Simulation summary

## CrNi6Sn [P4/mmm, No. 123]
r²SCAN results
total magnetic moment per atom: 0.27 μB/atom

## AgPd14Sb [P4/mmm, No. 123]
r²SCAN results
total magnetic moment per atom: 0.00 μB/atom

## ordered Mg0.5Cd0.5Te [P-4m2, No. 115]
r²SCAN+rVV10 results
total magnetic moment per atom: 0.00 μB/atom

## ordered ZnTe0.5Se0.5 [R3m, No. 160]
r²SCAN+rVV10 results
total magnetic moment per atom: 0.00 μB/atom